| compound | symmetry | case | functional | remark | result |
|---|---|---|---|---|---|
| monoclinic HfO2 | - | H–N defect pair (H_i–N_i), total magnetic moment 1 μB for q = -1 and 0 μB for q = -2, metastable configuration at q = -2 | HSE06 hybrid DFT | one charge is never the lowest (negative U); the same atoms are lower as another defect; the host also self-traps holes; such barriers missed their lab check, and real ones can be far lower | nonradiative hole capture barrier in the Marcus approximation, charge state -2 before capture 0.22 eV |
| AlSb | - | O on the Sb site (OSb), relaxed off-site O configuration, -1 charge state | HSE06 hybrid DFT | - | on-site IFC of O (softest axis) 4.3 eV/Å²; intermediate principal on-site spring constant k_mid of oxygen 9.1 eV/Å²; maximum principal value of the onsite force-constant tensor Φii of the oxygen atom 14.0 eV/Å² |
| (31-42) twin boundary in A3 Hf | - | - | GGA-PBEsol | not checked against measurements; may depend on the cell's size; the boundary is a wide layer | separation work 3.32 J m⁻² |
| thermal ALD of Ru on Ru(0001) from Ru(PhEt)(chd), then O3 | - | doses: 10 Pa for 2 s then 100 Pa for 10 s, with 5 s purges, PhEt: ethylbenzene, chd: 1,3-cyclohexadiene | a mean-field microkinetic model on r2SCAN+rVV10//rev-vdW-DF2 (worse than guessing on published processes) | this model missed its lab check; the model has no sink for the precursor's carbon, so any that stays limits growth; self-limited growth | net areal density of Ru atoms added per cycle at 400 °C 2.6 atoms/nm² |
| reaction HI* → H* + I* on N-terminated ε-TaN(10-11) | - | - | optB88-vdW//rev-vdW-DF2 | the same calculation in rev-vdW-DF2 missed its lab check | activation energy from the adsorbed reactant 0.20 eV; Ea,app (from the gas-phase reactant) -0.95 eV |
| surface reaction IrO(ads) → Ir(ads) + O(ads) on Ir(111) | - | - | harmonic transition-state theory on RPBE//rev-vdW-DF2 | a much lower path may exist | log10(kf/s⁻¹) at 200 °C -8.9; log10(kf/s⁻¹) at 300 °C -5.2; log10(kf/s⁻¹) at 400 °C -2.6; lg(k_rev/s⁻¹) at 300 °C, site-normalised, unit coverages 6.8 |
| Ge(111), with one H on each top Ge atom | - | etch step (*Ge)GeF3 + HF(g) → *GeH + GeF4(g) (HF breaking the last Ge-Ge back bond; once the site has reacted with 2 HF), 1.25 nm² cell | RPBE//r2SCAN+rVV10 | r2SCAN+rVV10 missed its lab check on barriers; a barrierless path may exist; other bonds change too | barrier height ΔE‡ above the adsorbed pre-reaction complex 2.23 eV; ETS (relative to separated reactants) 2.10 eV |
| polar Pca2₁ HfO2 with cation-site fractions of 3.12% Gd and 3.12% Nb | - | zero external stress, random alloy modelled by one Hf30GdNbO64 SQS | HSE06 on r2SCAN+rVV10 geometries | not checked against measurements; 4f levels left out | calculated energy band gap (counting any defect levels) 4.63 eV |
| N substituting for O at the 180° domain wall on (010) in ferroelectric orthorhombic (Pca2_1) HfO2 | - | with the tetragonal pattern reversed and the polar layers in register, which is locally Pbca, charge -1, defect at (0.25, 0.75, 0.25) of the non-polar parent's cell, 3-fold O site, one defect per 53 Å² of wall, wall moving with oxygen staying in its cation tetrahedron | LDA on r2SCAN+rVV10 geometries | not checked against measurements; uncorrected for its images' field, which can attract the wall | migration barrier for the domain-wall step through the defect, easier direction 1.784 eV; domain-wall step barrier through the defect, harder direction 1.823 eV; Ea for domain-wall motion past the defect (overall, easy direction) 2.186 eV; overall energy barrier for the domain wall to pass the defect, harder direction 2.224 eV |
| electron-induced heterolytic cleavage B(SiCl3)Cl2 → B(SiCl3)Cl⁺ + Cl⁻ in the gas phase | - | - | PBE0-D3(BJ)//ωB97X-D3(BJ) | not checked against measurements | reaction threshold energy from thermochemistry at 0 K 8.88 eV |
| LaCu2Ge2 | I4/mmm | r2SCAN structure | r2SCAN meta-GGA | - | mean Fermi velocity vF 8.01 ×10⁵ m/s |
| AlTa3C2 MAX phase | - | - | GGA-PBEsol | not checked against measurements | ρλ along the a axis at constant λ 64.2 ×10⁻¹⁶ Ω m²; ρ₀λ product along c (constant mean free path approximation) 83.3 ×10⁻¹⁶ Ω m²; direction-averaged ρ₀λ product (constant mean free path approximation) 69.5 ×10⁻¹⁶ Ω m² |